Crystal  Case  Method  Remark  Result
one adsorbed Ti atom on a (111)-oriented Pt substrate compressed by 1.5% along both in-plane directions  -  GGA-PBEsol  not checked against measurements  lowest hopping diffusion barrier 0.243 eV
amorphous mixed oxide of indium, gallium and zinc in the atomic proportions 1:3:2  O atom (bonded to 1 In and 2 Ga at 1.83 to 2.14 Å), pristine, quenched model 8  HSE06 on r2SCAN geometries  such values missed their lab check; a learned potential made the glass  oxygen-17 quadrupolar coupling C_Q 5.69 MHz
Rh (fcc) sigma-7 (321)[-111] symmetric tilt grain boundary with Sn solute  solute coverage of one atom per 0.81 nm²  GGA-PBEsol  only its sign in r2SCAN was checked against measurements  free-surface minus interface segregation energy per solute atom (Rice-Wang, negative = embrittling), with the most stable site on either fracture surface -1.69 eV
S(O)2(OH)(OOH) + SiH(OH)2(SiH3) reaction yielding H2SO4 + Si(OH)3(SiH3) in water  in pure water, 1 M undissociated molecules, continuum solvation only  r2SCAN-D4/SMD//B3LYP-D4  checked against only a few measurements  free energy of reaction ΔGr (T = 25 °C) -462.1 kJ/mol
reactant complex of the gas-phase protolysis CuI + HN(CH3)2 → Cu(N(CH3)2) + HI  spin-zero state  ωB97X-D3(BJ)  -  interatomic distance R(Cu-I) for the bond cleaved during the reaction 2.38 Å; Mayer bond order (MBO) of the Cu–I bond cleaved during the reaction 1.04; interatomic distance R(H-N) for the bond cleaved during the reaction 1.02 Å; Mayer bond order (MBO) of the H–N bond cleaved during the reaction 0.95; Cu-N internuclear distance for the bond formed in going from reactants to products 1.98 Å; Mayer bond order of the Cu–N bond formed in the reaction 0.48
a-Ga-Zn-O (cation ratio Ga:Zn = 1:2)  Zn atom (neighbours O at 1.99, 1.99, 2.01, 2.02 and 2.32 Å; nearest metal Zn at 3.02 Å; 2.21 Å from the defect) at interstitial H (charge +1; as a hydroxyl; nearest metals Zn at 2.2 Å, Ga at 2.5 Å, Zn at 2.5 Å, Zn at 2.9 Å and Ga at 3.0 Å)  HSE06 ΔSCF on r2SCAN geometries  not checked against measurements; a learned potential made the glass; without the cell's charged background, about 0.2 eV higher per unit of positive charge  Zn 2p binding energy relative to the average for zinc in the defect-free film 0.10 eV
(101) surface of α-cristobalite SiO2 with 4.9 Q³ silanols per nm²  reaction O-H* + SnBr4 → O-SnBr3* + HBr (first ligand exchange), cell area 1.63 nm²  HSE06-D3(BJ)//r2SCAN+rVV10  -  computed E_LUMO − E_HOMO of the thin slab before the step (surface states counted) 7.75 eV; highest occupied level of the slab relative to the vacuum level before the reaction -9.20 eV; E_LUMO − E_vac of the slab before reaction -1.44 eV; computed thin-slab Eg including surface states after reaction and desorption of any gaseous byproduct 4.88 eV; highest occupied orbital energy E_HOMO of the reacted slab (vacuum level at zero, any gaseous product desorbed) -8.56 eV; slab LUMO energy relative to vacuum after the reaction step (any gaseous product removed) -3.69 eV
gas-phase reaction Si(CH3)2(N(CH3)2)2 + SiCl(OSiH3)3 → SiCl(CH3)2(N(CH3)2) + Si(OSiH3)3(N(CH3)2)  second reactant: a molecular model of a chloride; surface modeled: silica  ωB97X-D3(BJ)  -  S(products) − S(reactants) at 298 K and 1 bar 2.7 J/(mol K)
(100) face of silicon, 2×1 reconstructed and covered with one hydrogen per dimer atom, after gaining 5.1 HCl units per square nanometer  recoil ejection of Cl from the surface, kick along the outward normal to the Cl atom, which has 1 Cl-Si bond to the surface and is outermost, 1.18 nm² cell at 0 K, one trajectory after a recoil of 4.585 eV, the departing fragment being the kicked atoms with any ligands that hung on them, less any that have broken away  r2SCAN molecular dynamics  -  Δz(t = 10.37 fs) of the outgoing fragment 0.51 Å; Δz(t = 22.62 fs) of the outgoing fragment 1.03 Å; Δz(t = 38.02 fs) of the outgoing fragment 1.56 Å; Δz(t = 60.02 fs) of the outgoing fragment 2.01 Å; Δz(t = 123.82 fs) of the outgoing fragment 2.50 Å; Δz(t = 233.82 fs) of the outgoing fragment 3.02 Å
Si3N4(10-10) (β phase, NH2: 4.5 nm⁻², NH: 4.5 nm⁻²)  Cl atom (bonded to B; accepting 2 H bonds from N; one of 3 alike) of intact adsorbed BCl3, adsorption density 0.76 nm⁻²  r2SCAN on r2SCAN+rVV10 geometries  -  Bader charge on Cl in the ground state -0.72 e; final-state Bader charge of Cl, including the core-hole charge 0.02 e; change in adsorbate Bader electron population from the ground state to the core-hole state (overestimates electron transfer) 0.13; CLS_max − CLS_min for Cl 2p3/2 over like atoms (initial state) 0.36 eV
bare rutile TiO2(110)  ordered monolayer of the amine C12H27N (R-NH2 → RNH2*, R = dodecyl), 5.23 molecules per nm², 2 per cell  optB88-vdW on rev-vdW-DF2 geometries  this kind of calculation missed its lab check; sensitive to the slab's thickness; such changes were mostly too negative; not every molecule is bonded to the surface  work function shift relative to the uncoated surface, from the vacuum potential step in the absence of band bending -1.78 eV
polar Pca2₁ phase of Hf0.75Zr0.25O2 with 3.12 cat.% Sr and compensating vacancies on 1.56% of O sites  unstressed, one Hf23Zr8SrO63 SQS, +P to −P along the lowest unconstrained path located, 32 f.u. switched  r²SCAN  not checked against measurements  energy barrier to polarisation reversal, ΔEb 55.5 meV per formula unit
a-In-Ga-O (cation ratio In:Ga = 1:5)  O atom (bonded to 2 In and 1 Ga; 3.09 Å from the defect) at an O vacancy holding two H (charge +2; as one H on metal and a hydroxyl; the missing O was bonded to 3 Ga; nearest metals Ga at 1.9 Å, Ga at 1.9 Å, Ga at 3.1 Å, Ga at 3.8 Å and Ga at 3.9 Å)  r²SCAN  such values missed their lab check; a learned potential made the glass  oxygen-17 quadrupolar coupling C_Q 5.14 MHz; η (EFG) 0.35
SiHI2 adsorbed on the CH3CH(CH3)O-precovered, Si-terminated C54-TiSi2(111) surface (4.4 CH3CH(CH3)O/nm²)  supercell area of 1.36 nm²  r2SCAN+rVV10//rev-vdW-DF2  the same calculation in rev-vdW-DF2 missed its lab check on clean surfaces; the surface itself rearranges; the layer rearranges into a higher form than its reference, and a lower one may exist; the layer has a lower arrangement that the search missed; the search may have missed a lower arrangement of the layer  ΔEf (vs. HI(g), SiH4(g), H2(g)) -0.72 eV; change in adsorbate binding energy from the clean surface (positive = weakened, negative = strengthened) 1.74 eV
polar Pca2_1 Hf0.5Zr0.5O2(001) slab between the (110) faces of two molybdenum electrodes shorted together  8 cation planes, ordered alloy film, bcc Mo strained in-plane to the film, monodomain with abrupt interfaces, P from cubic fluorite, top electrode's first atomic layer swapped entirely for Al, down-polarized (away from the top interface)  LDA on r2SCAN+rVV10 geometries  not checked against measurements; an electrode reconstructed  modification-induced shift of the top electron barrier height relative to the unmodified interface -0.31 eV
gaseous SiF2(NMe2)  name: (dimethylamido)difluorosilicon  G0W0@ωB97X-D3(BJ)//ωB97X-D3(BJ)  not checked against measurements  electron binding energy of occupied level 1, numbered downward from the highest with degenerate levels taken together 8.6 eV; electron binding energy of occupied level 2, numbered downward from the highest with degenerate levels taken together 9.6 eV; electron binding energy of occupied level 3, numbered downward from the highest with degenerate levels taken together 10.4 eV; electron binding energy of occupied level 4, numbered downward from the highest with degenerate levels taken together 13.5 eV; electron binding energy of occupied level 5, numbered downward from the highest with degenerate levels taken together 13.8 eV; electron binding energy of occupied level 6, numbered downward from the highest with degenerate levels taken together 14.5 eV